Calculated properties

SevenNet-l3i5+D3(BJ) (machine-learned potential) gives InGaAl2O6 in R3 (-1% equibiaxial strain in (0001)) an energy relative to the unstrained cell of 2.885 meV/atom and a mean in-plane stress, positive in tension of -4.717 GPa.

GFN1-xTB (tight binding) gives Ga4Al2PAs5 in Cm (+3% equibiaxial strain in (100)) an energy relative to the unstrained cell of 14.82 meV/atom and a mean in-plane stress, positive in tension of 3.327 GPa.